First-principles data

crystal, symmetry, system, method, DOS within ~0.4 eV of EF [states/eV per atom]
Ta3Nb5P8, Cm, "neutral P vacancy (VP) (site 4 of 8), 32-atom supercell", HSE, 0.243